SevenNet-l3i5 (machine-learned potential) run on tetragonal NiAl5 (P4/mmm, #123) finished: energy of formation = -0.3 eV per atom
PET-OMat-S (machine-learned potential) run on rhombohedral PdNiSi4 (R-3m, #166) finished: energy of formation = -0.3 eV per atom
DFT-PBE run on BaSrPd4As4 (Cmmm) (remark: doubtful: it includes the strain energy of another functional's geometry) finished: energy of formation = -0.7 eV per atom
PBE+D3(BJ) run on rock-salt lanthanum monoselenide finished: energy of formation = -2.0 eV per atom [experiment: formation enthalpy -405 kJ/mol, or -2.099 eV/atom (cubic, 298 K)]
DFT-PBE run on tetragonal HfSiSe4 (I41/amd, #141) (remark: doubtful: it includes the strain energy of another functional's geometry) finished: energy of formation = -0.7 eV per atom
DFT-PBEsol run on tetragonal SrSnP (P4/nmm, #129) finished: energy of formation = -0.8 eV per atom
optB88-vdW run on cubic TiWRuAl (F-43m, #216) finished: energy of formation = -0.2 eV per atom
DFT (LDA) run on cubic Ca3SbCl3 (Pm-3m, #221) finished: energy of formation = -2.1 eV per atom